Calculated properties

optB86b-vdW on r²SCAN geometries gives Rh diffusion via vacancies in hafnium nitride (space group Fm-3m) (replacing hafnium, with a hafnium-site vacancy as its partner) (remark: not checked against measurements; activation energies built on it missed their lab check) a migration barrier (in all three dimensions) of 2.79 eV and a top of the highest hop in which the guest moves (above the lowest guest-vacancy pair) of 0.91 eV. PBEsol on rescaled r²SCAN geometries gives P trapped at a vacancy of O in IrO2 (space group P42/mnm) (remark: not checked against measurements) a log10 of the vacancies per host atom needed to trap half of the P (100 °C) of -42.1, a log10 of the vacancies per host atom needed to trap half of the P (400 °C) of -23.4 and a log10 of the vacancies per host atom needed to trap half of the P (800 °C) of -14.8. r²SCAN on HSE06 geometries gives Os on Si's site in 4H-SiC (space group P63mc) (4H polytype, charge +2, spin 1, on the quasi-cubic site of Si, about C3v symmetry, nucleus: Os with 4 C at 1.94 Å, part of the defect and with the most spin) a net spin on the atom (in its Voronoi cell) of 1.096 electrons. r²SCAN on HSE06 geometries predicts that a Tc-for-Ti substitution in tetragonal strontium titanate (space group I4/mcm) (charge +2, spin 1/2, about C1 symmetry, nucleus: O with 1 Ti at 1.96 Å, 1 Tc at 1.98 Å and 2 Sr at 2.73 to 2.75 Å, 1.98 Å from the atom with the most spin) (remark: some of the distortion may be the host's own) has a quadrupole coupling eQVzz/h of ¹⁷O of -2.69 MHz and a net spin on the atom (in its Voronoi cell) of 0.051 electrons. harmonic transition-state theory on RPBE//rev-vdW-DF2 gives the surface reaction TaCl5_ad → TaCl4_ad + Cl_ad on Al-terminated Al3Ta(110) in the presence of 17.9 coadsorbed Ta per nm² (in-plane cell area 1.4 nm²) (remark: may be too fast, as any rise to the separated fragments isn't counted; further bonds break past the saddle) a log10 of the reaction probability per collision from the gas (300 °C) of 0.0. LAK ΔSCF on r²SCAN geometries gives a Ga atom (neighbours O at 1.81, 1.84 and 1.93 Å; H at 1.60 Å; nearest metal Ga at 3.05 Å; 1.6 Å from the defect) at an O vacancy holding two H (charge +2; as one H on metal and a hydroxyl; the missing O was bonded to 1 In, 1 Ga and 1 Zn; nearest metals Ga at 1.7 Å, In at 2.3 Å, Zn at 2.4 Å, In at 3.3 Å and Zn at 3.4 Å) in a-In–Ga–Zn–O with cation ratio In:Ga:Zn = 2:1:2 (remark: not checked against measurements; a learned potential made the glass; without the cell's charged background, about 0.2 eV higher per unit of positive charge) a core-level Ga 2p binding-energy shift (relative to its element's mean in the defect-free film) of 0.55 eV. TASK on r²SCAN+rVV10 geometries gives (0001)-oriented wurtzite Al0.67Sc0.33N between short-circuited titanium-terminated TiN(111) electrodes (8 cation layers, zigzag-chain ordered alloy, rock-salt TiN lattice-matched to the film, abrupt monodomain, interfacial electrode metal plane at the top interface substituted by Pt, polarization directed toward the top interface) (remark: not checked against measurements; the electrode is strained by up to 5.6%; an electrode reconstructed) an out-of-plane electric field in the film (negative if it opposes the polarization) of 10.5 MV/cm. HISS predicts that a F-for-O substitution in cubic yttrium oxide (net spin moment: 0 μB for charge +1, 1 μB for charge 0) (remark: from an extrapolated curve; such values missed their lab check) has a relaxation energy (charge 0, from the geometry of charge +1) of 1.40 eV and a Huang Rhys factor (charge 0, from the geometry of charge +1) of 37. PBEsol on HSE06 geometries gives a La-for-Zr substitution next to a Si-for-Hf substitution in HZO (space group Pc) (polar orthorhombic phase, Hf and Zr in alternate (001) planes, charge 0, spin 1/2, about C1 symmetry, nucleus: O with 1 Si at 1.70 Å, 2 Zr at 2.27 to 2.41 Å and 1 Hf at 2.71 Å, 2.59 Å from the atom with the most spin) (remark: a lower, rearranged state exists) an isotropic ¹⁷O hyperfine coupling a of -3.23 MHz, an axial ¹⁷O hyperfine coupling b (A∥ = a + 2b) of -4.72 MHz, a quadrupole coupling eQVzz/h of ¹⁷O of -3.67 MHz and a net spin on the atom (in its Voronoi cell) of 0.027 electrons. rev-vdW-DF2 predicts that CH3CHI(ads) → CH2CHI(ads) + H(ads) on the Cu(111) surface (remark: not checked against measurements) has a reaction energy (each species adsorbed separately) of 0.65 eV. binary-encounter-Bethe (BEB) theory on Hartree-Fock orbitals with an ωB97M-V threshold gives gaseous NbF2Cl3 (name: trichlorodifluoroniobium) (remark: not checked against measurements) an electron-impact ionization rate coefficient (Maxwellian electrons, kT = 2 eV) of 1.1e-16 m³/s. HSE06 hybrid DFT predicts that Au on Si's site next to Ga on Si's site in diamond cubic Si (space group Fd-3m) (net spin 1 μB at charge -1 and 0 μB at charge -2) (remark: from an extrapolated curve; such barriers missed their lab check, and real ones can be far lower) has a classical capture barrier from the configuration-coordinate curves (hole capture at charge -2) of 1.78 eV.